Calculated properties

When Sc3TiO (space group Pm-3m) is calculated with SCAN (remark: not the ground state; doubtful: differences from other cells or methods may come from unequal k-meshes, smearings or other settings), the maximum spin magnetic moment on a single atom is 1.424 μB.